Simulation summary

Task: estimate the r2SCAN and HSE06 result for SrCu₃O₄ [Cmmm, No. 65].
Answer: electronic dielectric constant 4.38, lattice contribution to the permittivity ε_latt 4.79, optical index n 2.09, linear birefringence 0.508, electronic zero-frequency reflectivity R(0) 0.125 and electronic polarisability 13.4 Å³ per formula unit

Q: What does HSE give for SrCa₃Si₂ [Pmc2₁, No. 26]?
A: The electronic dielectric constant is 11.9, the optical index n is 3.46, the linear birefringence is 0.106, the electronic zero-frequency reflectivity R(0) is 0.304 and the electronic polarisability is 32.6 Å³ per formula unit.

Task: estimate the r2SCAN and r2SCAN+rVV10 result for Ba₃SnS₅ [I4/mcm, No. 140] (remark: has imaginary modes).
Answer: electronic dielectric constant 5.14, optical index n 2.27, linear birefringence 0.048, electronic zero-frequency reflectivity R(0) 0.151, electronic polarisability 35.2 Å³ per formula unit and highest polar longitudinal optical phonon frequency 423 cm^-1

Task: estimate the HSE result for Cs₂PdAs₂ [Cmcm, No. 63].
Answer: electronic dielectric constant 6.75, optical index n 2.60, linear birefringence 0.638, electronic zero-frequency reflectivity R(0) 0.197 and electronic polarisability 26.0 Å³ per formula unit

Task: estimate the HSE result for Zn₂SnGeN₄ [I4̄, No. 82].
Answer: electronic dielectric constant 5.79, optical index n 2.41, linear birefringence 0.020, electronic zero-frequency reflectivity R(0) 0.170 and electronic polarisability 14.5 Å³ per formula unit

Task: estimate the r²SCAN result for In₃AlN₄ [Cm, No. 8].
Answer: electronic dielectric constant 6.76, lattice contribution to the permittivity ε_latt 4.91, optical index n 2.60, linear birefringence 0.054, electronic zero-frequency reflectivity R(0) 0.197 and electronic polarisability 17.8 Å³ per formula unit

Task: estimate the r2SCAN+U and HSE06 result for MnV(PO₄)₂F₂ [P1̄, No. 2].
Answer: electronic dielectric constant 3.98, lattice contribution to the permittivity ε_latt 13.0, optical index n 2.00, linear birefringence 0.360, electronic zero-frequency reflectivity R(0) 0.111 and electronic polarisability 19.8 Å³ per formula unit

Q: What does r2SCAN+U and HSE06 give for Na₃CrCl₆ [P3̄1c, No. 163]?
A: The electronic dielectric constant is 2.67, the lattice contribution to the permittivity ε_latt is 2.54, the optical index n is 1.63, the linear birefringence is 0.017, the electronic zero-frequency reflectivity R(0) is 0.058 and the electronic polarisability is 20.6 Å³ per formula unit.

Q: What does r2SCAN and r2SCAN+rVV10 give for paralaurionite (Pb(OH)Cl)?
A: The electronic dielectric constant is 4.32, the lattice contribution to the permittivity ε_latt is 16.1, the optical index n is 2.08, the linear birefringence is 0.154, the electronic zero-frequency reflectivity R(0) is 0.123 and the electronic polarisability is 8.65 Å³ per formula unit.

Q: What does HSE give for Sr₂Pt₃O₈ [R3̄m, No. 166]?
A: The electronic dielectric constant is 4.70, the optical index n is 2.17, the linear birefringence is 0.501, the electronic zero-frequency reflectivity R(0) is 0.136 and the electronic polarisability is 24.5 Å³ per formula unit.

Task: estimate the HSE result for C₄H₁₂Cl₂FeO₄ [P2₁/c, No. 14].
Answer: electronic dielectric constant 2.55, optical index n 1.60, linear birefringence 0.086, electronic zero-frequency reflectivity R(0) 0.053 and electronic polarisability 17.8 Å³ per formula unit

Task: estimate the HSE result for AlVO₄ [C2/m, No. 12].
Answer: electronic dielectric constant 4.34, optical index n 2.08, linear birefringence 0.234, electronic zero-frequency reflectivity R(0) 0.123 and electronic polarisability 8.01 Å³ per formula unit